DFT results

Calculations on a Si atom (bonded to 4 C at 1.86 to 1.89 Å; 2.5 Å from the defect's centre; 1.4 Å into the 4H-SiC from the interface at the C face (000-1) of 4H-SiC) at a C dangling bond (backed by three Si) with added NH2 (charge 0; 0.6 Å into the amorphous SiO2 from the interface at the C face (000-1) of 4H-SiC) in a stack of SiO₂ on the (0001) and (000-1) surfaces of 4H-SiC with HSE06 ΔSCF (remark: atoms' shifts narrowly missed their lab check; one small model of the interface; the frozen core made Si's shifts 12% too large in test molecules) yield a Si 2p core-level shift relative to the same atom in the defect-free structure of -0.08 eV.